Calculated properties

crystal & space group & system & method & remark & formation enthalpy [eV] \\
\hline
ScGa$_{3}$Al$_{2}$N$_{6}$ & No. 115 & neutral antisite Ga on the Al sublattice (GaAl), 48-atom supercell, referenced to the pure elements & r2SCAN & - & 1.91 \\
ScPbIO$_{6}$ & No. 149 & neutral Sc interstitial (Sc$_{i}$), 27-atom supercell, referenced to the pure elements & r2SCAN & - & -5.22 \\
Ca$_{3}$Cu$_{7}$Zn$_{2}$ & No. 12 & neutral Cu vacancy (VCu) (6-fold site), 36-atom supercell, referenced to the pure elements & PBEsol & - & 1.16 \\
SrAgAl$_{6}$ & No. 123 & neutral Sr vacancy (VSr), 32-atom supercell, referenced to the pure elements & PET-MAD-S 1.6 (machine-learned potential) & - & 2.98 \\
ZrTi2SnSe8 & C2/m & neutral Se vacancy (next to 1 Sn, 1 Ti and 1 Zr), 36-atom cell, from the pure elements & PET-MAD-S 1.6 (machine-learned potential) & doubtful: it includes the strain energy of another functional's geometry & 1.53 \\
B$_{2}$PSb & No. 160 & neutral interstitial F (F$_{i}$), 32-atom supercell, referenced to the pure elements & SevenNet-l3i5 (machine-learned potential) & - & -0.81 \\
wurtzite boron monophosphide & - & neutral antisite P on the B sublattice (PB), 36-atom simulation cell, B-rich chemical potentials & r2SCAN & - & 5.12 \\
LaBrI$_{2}$ & No. 11 & neutral I vacancy (VI) (site 2 of 2), 32-atom supercell, referenced to the pure elements & PBEsol & - & 3.02 \\
monoclinic Ge6SSeTe4 & Pm & neutral native Se interstitial (Se_i), 24-atom supercell, referenced to the pure elements & PET-OMAD-S (machine-learned potential) & - & 1.01 \\
LaPO4 & P6222 & neutral Cu interstitial, 36-atom cell, from the pure elements & HSE06 & - & 3.06 \\
Ti$_{2}$WAl & No. 123 & neutral antisite Al on the W sublattice (AlW), 32-atom supercell, referenced to the pure elements & PBEsol & - & -0.55 \\
ScPtZn & No. 63 & neutral antisite Sc on the Zn sublattice (ScZn), 36-atom supercell, referenced to the pure elements & HSE06 & doubtful: it includes the strain energy of another functional's geometry & 0.17 \\
Ti$_{5}$Se$_{8}$ & No. 12 & neutral Ti vacancy (VTi) (site 2 of 3), 26-atom simulation cell, Se-rich chemical potentials & HSE06 & doubtful: it includes the strain energy of another functional's geometry & -0.28 \\
La$_{2}$Zn$_{4}$GaAl$_{3}$ & No. 115 & neutral La vacancy (VLa), 30-atom supercell, referenced to the pure elements & PBEsol & - & 4.44 \\
monoclinic Ti7MoCN3 & Cm & neutral missing Ti atom (v_Ti) (site 6 of 7), 36-atom supercell, referenced to the pure elements & HSE06 & doubtful: it includes the strain energy of another functional's geometry & 4.45 \\
Sb$_{3}$Te$_{2}$S & No. 164 & neutral Te vacancy (VTe) (site 1 of 2), 48-atom supercell, referenced to the pure elements & r²SCAN+D3(BJ) & doubtful & 1.55 \\
Fe$_{2}$Ni$_{7}$ & No. 162 & neutral antisite Ni on the Fe sublattice (NiFe), 27-atom simulation cell, Ni-rich chemical potentials & HSE06 & doubtful: it includes the strain energy of another functional's geometry & -0.60 \\
In$_{6}$AlP$_{3}$As$_{4}$ & No. 8 & neutral antisite Al on the As sublattice (AlAs) (site 3 of 4), 42-atom supercell, referenced to the pure elements & PBEsol & - & 0.74 \\
InAl$_{3}$P$_{4}$ & No. 115 & neutral In vacancy (VIn), 64-atom supercell, referenced to the pure elements & LDA & doubtful: it includes the strain energy of another functional's geometry & 4.32 \\
Sc$_{6}$InAlN$_{8}$ & No. 111 & neutral Sc vacancy (VSc) (site 2 of 3), 32-atom supercell, referenced to the pure elements & mBEEF & doubtful: the cell, or its vacuum, may be too small for this result & 9.00 \\
In$_{7}$P$_{3}$As$_{3}$Sb & No. 44 & neutral antisite Sb on the P sublattice (SbP) (site 2 of 3), 28-atom supercell, referenced to the pure elements & r²SCAN+D3(BJ) & - & 0.48 \\
HfAgZn$_{14}$ & No. 38 & neutral antisite Ag on the Zn sublattice (AgZn) (next to 12 Zn), 32-atom supercell, referenced to the pure elements & PET-OMAD-S (machine-learned potential) & - & -0.19 \\
CdSnWO$_{6}$ & No. 102 & neutral Cd vacancy (VCd), 36-atom supercell, referenced to the pure elements & LDA & doubtful: it includes the strain energy of another functional's geometry & 5.42 \\
TeSe2 & C2 & neutral Te vacancy, 24-atom cell, Te-rich & HSE06+D3(BJ) & doubtful: it includes the strain energy of another functional's geometry & 2.11 \\
Zr$_{4}$Ru & No. 87 & neutral Zr vacancy (VZr), 25-atom simulation cell, Ru-rich chemical potentials & HSE06 & doubtful: it includes the strain energy of another functional's geometry & 2.15 \\
CoPdSi & No. 129 & neutral Si vacancy (VSi), 24-atom supercell, referenced to the pure elements & r2SCAN & - & 2.11 \\
Ti$_{2}$Nb$_{3}$Ta$_{2}$C$_{7}$ & No. 8 & neutral antisite Ta on the Ti sublattice (TaTi) (site 2 of 2), 42-atom supercell, referenced to the pure elements & SevenNet-0 (machine-learned potential) & - & 0.64 \\
HfZr$_{3}$Sn$_{2}$N$_{2}$ & No. 156 & neutral antisite Zr on the Hf sublattice (ZrHf), 32-atom supercell, referenced to the pure elements & PET-MAD-S 1.6 (machine-learned potential) & - & -0.25 \\
Zr$_{4}$GaC$_{2}$ & No. 63 & neutral antisite Zr on the Ga sublattice (ZrGa), 42-atom supercell, referenced to the pure elements & HSE06 & doubtful: it includes the strain energy of another functional's geometry & 3.56 \\
Be$_{4}$CdZn$_{3}$Te$_{8}$ & No. 156 & neutral Be vacancy (VBe) (site 1 of 4), 48-atom supercell, referenced to the pure elements & r2SCAN & - & 2.07 \\
La$_{6}$PtZn$_{5}$ & No. 12 & neutral antisite Pt on the Zn sublattice (PtZn) (next to 8 La), 36-atom supercell, referenced to the pure elements & PET-MAD-S 1.6 (machine-learned potential) & - & -1.82 \\
MgLa2InN & P4/mmm & neutral Mg vacancy, 30-atom cell, from the pure elements & PET-OMAD-S (machine-learned potential) & - & 1.07 \\